Calculated properties

Zr₃Ti₂N₅ in #12, Hf substituting for Zr (site 1 of 2), sublattice concentration 1/15
functional: r²SCAN+SOC
remark: doubtful: it includes the strain energy of another functional's geometry
substitution energy E_sub: -0.01 eV

SrCaNF in #160, Cl substituting for F, sublattice concentration 1/13
functional: r2SCAN
lattice parameter along the a axis: 3.657 Å
c-axis lattice parameter: 18.05 Å
mean distance between the dopant and its 6 nearest neighbours: 2.831 Å
volume change per atom: 2.129 %

In₃Ga₂Al₃As₈ in #8, Zn substituting for Ga (site 1 of 2), sublattice concentration 1/6
functional: PBEsol
substitution energy E_sub: 0.69 eV

MgV₅Ru₆, film, in (001) orientation,, ≈13-Å-thick layer, film plane {110} in the underlying cubic frame
functional: rev-vdW-DF2
D(E) averaged from about 0.2 eV below to about 0.2 eV above E_F: 0.943 states/eV per atom